Calculated properties

When Al4Te4BrClI2 (space group P1) is calculated with r2SCAN+rVV10, the hole mass (harmonic mean over directions) is 0.703 m_e.
We ran PBEsol on Co2ZnSn4(10-11) (space group R-3m) (10.8 Å slab) and found that its calculated band gap is 0.00 eV.
When a neutral Au-on-Mg antisite in MgAu2O4 (space group C2/c) (28-atom cell) is calculated with HSE06, the mean outward shift of the defect site's first shell of neighbours is 0.062 Å and the largest shift of a host atom is 0.334 Å.
We ran GAM on a neutral oxygen vacancy (site 6 of 7) in rubidium hexatitanate (space group C2/m) (relative to the pure elements, supercell of 42 atoms) (remark: doubtful: it includes the strain energy of another functional's geometry) and found that its formation energy is 4.66 eV.
When CoNiSi(110) (space group Pnma) (7.3 Å slab) is calculated with r2SCAN, the mean distance to the nearest neighbour is 2.281 Å, the distance between the film's outermost nuclei is 6.809 Å and the shortest distance between two atoms is 2.240 Å.
When SrPd3CuAg (space group P63/mmc) is calculated with BEEF-vdW, the formation energy is -0.36 eV/atom.
We ran r2SCAN on a neutral Ru vacancy (site 4 of 4) in TaNbRu4Rh2 (space group Pmm2) (32-atom cell) and found that its density of states within about 0.4 eV of the Fermi level is 0.912 states/eV per atom.
We ran r2SCAN0 on nitrogen incorporated on the oxygen sublattice (site 1 of 3) in GeGa2O4 (space group Ama2) (1 out of 24) (remark: doubtful) and found that its calculated widest gap near the Fermi level is 3.397 eV.